Computed values

1. clean hexagonal La2O3(0001), O atom (bonded to Ru) of intact adsorbed RuO4, coverage 0.83 per nm²: r2SCAN ΔSCF on r2SCAN+rVV10 geometries (remark: its lab check passed, but had no case like this; the substrate's O line converged slowly) O 1s CLS in the initial-state approximation, relative to the substrate peak 3.40 eV